Calculated properties

[HSE06 + spin-orbit coupling] GaSe2 (P-1), holes in the valence band: peak relaxation-time-normalized power factor at room temperature = 14 ×10¹⁰ W/(m K² s), peak relaxation-time-normalized power factor at 600 K = 24 ×10¹⁰ W/(m K² s), peak relaxation-time-normalized power factor at 900 K = 30 ×10¹⁰ W/(m K² s)